Crystal, Symmetry, Theory, Remark, Formation energy [eV/atom]
ZnH12TeO9, "R3, No. 146", PBEsol, -, -1.2
ZrRuIr2, "P4/mmm, No. 123", MACE-MPA-0 (machine-learned potential), -, -0.5
Hf2IrGe2, "P4/mbm, No. 127", MACE-MPA-0 (machine-learned potential), -, -0.7
TaAsP, "P2/c, No. 13", optB88-vdW, doubtful: it includes the strain energy of another functional's geometry, -0.5
ZnIn3AsSe4, "P1, No. 1", LDA, doubtful: it includes the strain energy of another functional's geometry, -0.4
Au4CuGa, Cmmm, optB86b-vdW, doubtful: it includes the strain energy of another functional's geometry, -0.1
Mg7CuO8, "P4/mmm, No. 123", r2SCAN+rVV10, -, -2.7
SmSc2O4Cl, "P4/mmm, No. 123", SevenNet-l3i5 (machine-learned potential), -, -3.1
ZnTaNi2, "P4/mmm, No. 123", PET-OMat-S (machine-learned potential), -, -0.2
P3Cl14Br, "I4/m, No. 87", r2SCAN, -, -0.7
Mn2RhN, "P-6m2, No. 187", SevenNet-0 (machine-learned potential), -, -0.2
Ga3AlBSb5, "R3m, No. 160", HSE06, doubtful: it includes the strain energy of another functional's geometry, 0.0